* SrCaMg5Ag (Pm): LAK (remark: doubtful: it includes the strain energy of another functional's geometry) mixing energy relative to SrCaAg6 and SrCaMg6 in the Pmm2 structure -13.53 meV per atom